C guest atom in an interstitial hole of the asymmetric 22° (10 9̄ 1̄ 7)/(5 1̄1 6 7) grain boundary of A3 (hcp) Ru, position 2 in the MLIP stability order of 101 sites (most stable = 1), coverage of 0.84 solute atoms per nm² by RPBE (remark: not checked against measurements; the solute changed the boundary's structure; includes a gain of the host's own) → E_seg relative to the most stable site in bulk Ru (negative if bound) -1.59 eV